Simulation summary

1. zinc-blende Ge0.5Si0.5, tungsten substitutional on germanium (WGe): r2SCAN nearest-neighbour W–Si distance, charge state 0 2.44 angstrom, W displacement from the ideal lattice site, charge state 0 0.09 angstrom, nearest-neighbour W–Si distance, charge state -1 2.39 angstrom, W displacement from the ideal lattice site, charge state -1 0.05 angstrom